La6Sn2Te3S [P-1], neutral La vacancy (next to 3 Sn and 3 Te), 36-atom cell, from the pure elements | MACE-MPA-0 (machine-learned potential) | formation energy: 3.3 eV
In3GaAl2P6 [Cm], neutral Al vacancy (site 1 of 2), 36-atom cell | hybrid DFT (HSE06) (remark: doubtful: a hybrid seldom loses a moment, so this one has probably kept a false state from its start) | calculated widest gap near the Fermi level: 0.965 eV | calculated gap between filled and empty levels: 0.000 eV | net spin moment of the cell: 0.000 μB | largest spin moment on one atom: 0.000 μB
SrCaNI [R-3m], (11-20) surface, 5.8 Å film | DFT (r2SCAN) | electron affinity: 2.2 eV
W3SnS7Se [P3m1], Bi dopant on a S site (BiS) (site 7 of 7), 1 in 21 | rVV10 | substitution energy: 2.8 eV
Na4BaAs2 [R-3m], (10-11) surface, 12.8 Å film | hybrid DFT (HSE06) | mean distance to the nearest neighbour: 2.947 Å | distance between the film's outermost nuclei: 11.60 Å | shortest distance between two atoms: 2.820 Å
La2FeAlO6 [R-3], neutral H interstitial defect (H_{i}), 40-atom cell | DD-RSH-CAM (remark: not the ground state) | calculated gap between filled and empty levels: 2.588 eV | net spin moment of the cell: 19 μB | largest spin moment on one atom: 4.366 μB
Hf2Zn3In [Fmmm], neutral Zn vacancy (next to 6 Hf, 3 In and 2 Zn), 36-atom cell | hybrid DFT (HSE06) | density of states within about 0.4 eV of the Fermi level: 0.414 states/eV per atom
orthorhombic GeS, sheet, 1 layer | rev-vdW-DF2 (remark: doubtful: it relaxed to a cell whose proportions differ from the given one's by over 8%) | cleavage energy: 0.5 J/m2
ZrTiPd (101) [P4/mmm], 12.2 Å film | rev-vdW-DF2 (remark: doubtful: it includes the strain energy of another functional's geometry) | surface energy: 2.1 J/m2
TiTa2WN4 [P3m1] | DFT (PBEsol) | elastic constant C33: 799.2 GPa | elastic constant C44: 223.9 GPa | Poisson's ratio (Hill average): 0.220
KCl, neutral K monovacancy (VK), 32-atom cell | mBJ | calculated widest gap near the Fermi level: 8.076 eV | calculated gap between filled and empty levels: 0.000 eV [observed: undoped KCl (rock salt, Fm-3m): band gap = 8.7 eV (mostly low-temperature values)]
TaNb3C2N2 [P-6m2] | vdW-DF-cx | density of states within about 0.4 eV of the Fermi level: 0.391 states/eV per atom
La3ScO6 (010) [Amm2], 18.7 Å film | DFT (PBEsol) | ionization potential: 4.8 eV
TiMo2Al (110) [F-43m], 6.6 Å film | r2SCAN+rVV10 | density of states within about 0.2 eV of the Fermi level: 0.716 states/eV per atom
HfTaNiSi2 (010) [C2/m], 7.6 Å film | hybrid DFT (HSE06) | calculated band gap: 0.0 eV
Lu2TiO5 (001) [Cmcm], 10.3 Å film | DFT (PBEsol) | electron affinity: 1.4 eV